Calculated properties

Calculations on a freestanding sheet of Sb2SeTe2 (two layers, parallel, Se over Sb) with PBE+D3(BJ) yield a length of lattice vector a of 4.161 Å, an average nearest-neighbour interatomic distance of 2.948 Å, a vertical distance between the top and bottom atoms of 17.44 Å and a center-to-center interlayer distance of 10.16 Å.
Calculations on a freestanding sheet of Ge2SbScSe5 with rev-vdW-DF2 yield a length of lattice vector a of 3.965 Å, an average nearest-neighbour interatomic distance of 2.759 Å and a vertical distance between the top and bottom atoms of 13.14 Å.
Calculations on orthorhombic K2TlInO2Se2 (No. 25) (2 + 2 superlattice) with LAK (remark: doubtful: it includes the strain energy of another functional's geometry) yield a formation energy from the elements of -1.1 eV/atom.
Calculations on alpha-ThSi2-type LaGe2 (I41/amd) with DFT (PBE) yield a mean density of states in a window of roughly ±0.4 eV centred on E_F of 0.451 states/eV per atom.
Calculations on trigonal CdHgZnS3 (No. 156) with PBE+D3(BJ) (remark: doubtful: it includes the strain energy of another functional's geometry) yield a formation energy from the elements of -0.6 eV/atom.
Calculations on a freestanding sheet of InSe (indium(II) selenide) (two layers, parallel, Se over a hollow) with PBE+D3(BJ) yield an EA of 4.6 eV.
With HSE06@PBE, we obtain for ferroelectric lithium metatantalate (No. 161) a computed band-gap energy of 5.6 eV. When it is measured, the band gap is 4.7 eV.
Calculations on ZrTiSe4 (P-3m1) with PBE+D3(BJ) yield a formation energy from the elements of -1.2 eV/atom.